First-principles data

Task: estimate the HSE06 on r2SCAN geometries result for a Zn atom (bonded to 4 O; 2.62 Å from the defect) at interstitial H (charge -1; as a hydroxyl; nearest metals In at 2.5 Å, Ga at 2.5 Å, Ga at 2.6 Å, Zn at 2.6 Å and In at 3.1 Å) in InGaZnO4 in a low-density amorphous state at 5.53 g/cm³ (remark: such values missed their lab check; a learned potential made the glass; metals trap two of the electrons, and in HSE06 such forms are almost never as stable as charge +1; includes a lasting rearrangement of the glass).
Answer: ⁶⁷Zn NMR quadrupolar coupling parameter C_Q 24.9 MHz

Task: estimate the transition-state theory on HSE06-D3(BJ)//r2SCAN+rVV10 with a ωB97M-V cluster correction result for the etch step (*O)GeF3 + H2O(g) → *OH + GeF3(OH)(g) (H2O breaking the last Ge-O back bond; once the site has reacted with 2 HF; Ge in place of the reacting Si atom; the site also has a dative bond to *OH) on α-cristobalite SiO2(101) slab terminated by 4.9 single Si–OH groups per nm² of surface (in-plane cell area of 1.63 nm²) (remark: r2SCAN+rVV10 missed its lab check on barriers; the products lie above the transition state).
Answer: base-10 logarithm of the reaction rate in s⁻¹ per unoccupied site, starting from the gaseous reactant at 1 Torr and 250 °C -1.7, base-10 logarithm of the reaction rate in s⁻¹ per unoccupied site, starting from the gaseous reactant at 1 Torr and 600 °C -0.4, log10 of the rate constant in s⁻¹ for passage from the adsorbed state through the TS at 25 °C -5.1, log10 of the rate constant in s⁻¹ for passage from the adsorbed state through the TS at 250 °C 2.7 and log10 of the rate constant in s⁻¹ for passage from the adsorbed state through the TS at 600 °C 6.9